[GGA-PBEsol] W2RhAg (space group I4/mmm): bulk modulus K = 269 GPa
[GGA-PBEsol] tetragonal Fe2BaC2 (space group I4/mmm): bulk modulus K = 131 GPa
[SevenNet-0 (machine-learned potential)] tetragonal Al3Co4Mo (space group P4/mmm): bulk modulus K = 199 GPa
[GGA-PBEsol] hexagonal SnCuZr (space group P63/mmc): bulk modulus K = 125 GPa
[DFT-LDA] TiSb2O6F2 (space group P-3): bulk modulus K = 37 GPa
[SevenNet-0 (machine-learned potential)] triclinic HgCuNaSiSSe3 (space group P1): bulk modulus K = 30 GPa
[HSE] BeCuAgGeTe4 (space group I-4): bulk modulus K = 51 GPa
[PET-OMat-S (machine-learned potential)] Au3TlTiS4 (space group P-43m): bulk modulus K = 44 GPa
[SevenNet-0 (machine-learned potential)] tetragonal GaCuMg6 (space group I4/mmm): bulk modulus K = 47 GPa
[PET-OMAD-S (machine-learned potential)] CaLaAuCu (space group F-43m): bulk modulus K = 58 GPa
[HSE] hexagonal Ni2Si3 (space group P63/mmc): bulk modulus K = 174 GPa
[DFT-LDA] InSiCN (space group P3m1): bulk modulus K = 184 GPa